PET-MAD-S 1.6 (machine-learned potential) gives the (110) surface of orthorhombic Ti3PN (#63) (6.0 Å film) an E_surf of 2.4 J m⁻².

r2SCAN meta-GGA predicts that a phosphorus atom occupying a tellurium lattice site in β-TeO3 (1 in 8) has a substitutional energy of 0.1 eV.

DFT (PBEsol) predicts that a calcium atom occupying an yttrium lattice site (5-fold site) in monoclinic Y5Ir3 (#9) (1 in 20) has a substitutional energy of 0.5 eV.

optB88-vdW predicts that Ti4Pd2Si3Ge (Amm2) (remark: doubtful: it includes the strain energy of another functional's geometry) has a formation energy from the elements of -0.6 eV/atom.

DFT-LDA predicts that hexagonal Sc4SnBiN2 (#187) has a density of states within about 0.4 eV of the Fermi energy of 0.446 states/eV per atom.

HISS predicts that a sheet of InGaSTe has a theoretical largest gap near EF of 2.670 eV and a theoretical E_LUMO − E_HOMO of 2.670 eV.

r²SCAN+D3(BJ) gives a sheet of monoclinic TiMoReS6 (#8) (2 layers) a work function of 5.6 eV.

DFT (PBEsol) gives Ta2WMn (P4/mmm) a bulk modulus of 258 GPa.

MS1 gives the (100) surface of tetragonal SrScSn (#129) (7.2 Å film) (remark: doubtful: it includes the strain energy of another functional's geometry) an E_surf of 0.9 J m⁻².

DFT (PBEsol) predicts that orthorhombic Y6Rh5Ga (#71) (remark: without LO-TO splitting) has a highest Γ-point phonon frequency of 210 cm^-1.

optB88-vdW predicts that the (110) surface of tetragonal Pd5Zn4Al (#123) (6.6 Å film) has a work function of 4.6 eV.

r2SCAN meta-GGA predicts that La2PtN2 (Fmmm) has a bulk modulus of 128 GPa.

MS2 gives monoclinic Be8Se5O3 (#8) a formation energy from the elements of -1.4 eV/atom.

optB88-vdW predicts that a (001) film of CaSn2Te3 (about 13 Å thick ({110} on the underlying cubic axes), with Se for the outermost Te) has a conduction band minimum below the vacuum level of 4.5 eV.

DFT-LDA predicts that tetragonal SrPtGa6 (#123) has a density of states within about 0.4 eV of the Fermi energy of 0.295 states/eV per atom.

HSE06 hybrid DFT predicts that the (100) surface of tetragonal BaPt4Si4 (#87) (12.7 Å film) (remark: doubtful) has a density of states within about 0.2 eV of the Fermi energy of 0.249 states/eV per atom.